First-principles data

| Crystal | Space group | Case | Method | Result |
|---|---|---|---|---|
| TaPdTe5 | Cmcm | - | r2SCAN+D3(BJ) | DOS within ~0.4 eV of EF 0.300 states/eV per atom |
| Ba2IrPtGe | P4/nmm | - | HSE | DOS within ~0.4 eV of EF 0.313 states/eV per atom |
| α-NbPd3 | - | point defect Cd(Nb), 11.1% Cd substitution | HSE | DOS within ~0.4 eV of EF 0.347 states/eV per atom |
| CoAlO4 | Cmmm | - | r2SCAN+rVV10 | DOS within ~0.4 eV of EF 0.309 states/eV per atom; DOS spin polarization near EF -91.08 %; largest atomic spin magnetic moment 0.899 μB |